## SnGaFe4Os2 (Amm2)
DFT-PBEsol results
longest distance from Os to its first shell of neighbours: 2.814 Å

## Zr8OsRu (P-1), -1.6% uniaxial strain along [001]
DFT-r2SCAN results
longest distance from Os to its first shell of neighbours: 2.823 Å
mean transverse strain: 0.471 %

## Al4OsLa (Pmma), (010) biaxial strain, ε = +1.2%
DFT-r2SCAN results
longest distance from Os to its first shell of neighbours: 2.645 Å
strain normal to the (010) plane: -0.843 %

## Os4Sr2GeP3 (Amm2), at 6 GPa
DFT-r2SCAN results
longest distance from Os to its first shell of neighbours: 2.456 Å
change in volume: -6.299 %